orthorhombic GaPt2Sc3 [No. 71] / optB88-vdW / electronic density of states near the Fermi level (within about 0.4 eV) 0.581 states/eV per atom